DFT results

rMS-RPBEl gives a neutral oxygen-site vacancy (V_O) in ZnInNO (Pmc21) (32-atom supercell, referenced to the pure elements) (remark: doubtful: it includes the strain energy of another functional's geometry) a formation energy of 3.08 eV.
r²SCAN gives TaRhCuGa (F-43m) an enthalpy of formation of -0.35 eV/atom.
vdW-DF-C09 gives Ag substituting for Sr in BaSrSnO4 (Cmcm) (1 in 6) (remark: doubtful: it includes the strain energy of another functional's geometry) a ΔE_sub of 7.35 eV.
HSE gives a neutral C vacancy (next to 1 Si) in GeSiCSn (Pm) (32-atom cell, from the pure elements) (remark: doubtful: it includes the strain energy of another functional's geometry) a formation energy of -0.08 eV.
rVV10 gives a 2D form of ZrSnS3Se (Cm) (thickness of 2 layers) (remark: doubtful: the smearing may have much effect on the result) an ionization potential (IP) of 6.39 eV.
GGA-PBEsol predicts that a FeCoPt(110) slab (I4mm) (t_film = 9.5 Å) has a D(E) averaged from about 0.2 eV below to about 0.2 eV above E_F of 1.109 states/eV per atom, a degree of spin polarisation around E_F of -58.61 % and a maximum spin magnetic moment on a single atom of 3.001 μB.
DFT-LDA predicts that a PdAu4In(100) slab (C2/m) (t_film = 4.3 Å) (remark: doubtful) has a D(E) averaged from about 0.2 eV below to about 0.2 eV above E_F of 0.348 states/eV per atom.
v2-sregTM gives PdNi2Al3 (P4/mmm) a D(E) averaged from about 0.2 eV below to about 0.2 eV above E_F of 0.396 states/eV per atom.
rigid-ion Morse (force field) gives NiGeO3 (R-3) a lowest ω_opt(Γ) (< 0 if imaginary) of 169.3 1/cm.
GGA-PBEsol gives a neutral mercury-site vacancy (V_Hg) (next to 2 S and 2 Te) in ordered Cd0.5Hg0.5S0.25Te0.75 (P1) (32-site supercell) a calculated electronic gap between occupied and empty levels of 0.000 eV.
DFT-LDA gives the (111) surface of Sc6Ga2N (Fm-3m) (20.1 Å film) a D(E) averaged from about 0.2 eV below to about 0.2 eV above E_F of 0.966 states/eV per atom.
AM05 predicts that a CoNiGe2(010) slab (Pmn21) (t_film = 15.9 Å) (remark: doubtful: it includes the strain energy of another functional's geometry) has a surface energy of 2.48 J m⁻².
r²SCAN gives a nickel atom occupying an aluminum lattice site (Ni_Al) in MoSi2-type Cr2Al (20% Ni substitution) a unit cell dimension a of 2.917 Å, a cell length c of 8.560 Å, an average distance from the impurity site to the 14 nearest atoms of 2.686 Å and a relative change in volume per atom of -1.704 %.
r2SCAN+D4 gives a neutral Ga vacancy (next to 8 Al and 4 Ga) in Ga5Al7 (C2/m) (36-atom cell, Al-rich) (remark: doubtful) a formation energy of 0.46 eV.
HSE gives a neutral H interstitial in Hf2Rh6C (Fm-3m) (36-atom cell) a D(E) averaged from about 0.4 eV below to about 0.4 eV above E_F of 0.416 states/eV per atom.
r2SCAN+rVV10 gives Co8Ga7Ni (Fd-3m) (distant dopant pair) (remark: doubtful: it includes the strain energy of another functional's geometry) a pair interaction energy E_int (negative values indicate attraction) of -0.531 eV.